Calculated properties

r2SCAN meta-GGA predicts that Cu$_2$GeMgSe$_4$ (I-42m) has an energy of formation of -0.6 eV/atom.

M08-SO predicts that neutral Sb$_\text{In}$ (site 1 of 3) in AlGa$_4$In$_3$Sb$_8$ (Cm) (48-atom cell) (remark: doubtful) has a net spin moment of the cell of 0.500 μB and a largest spin moment on one atom of 0.095 μB.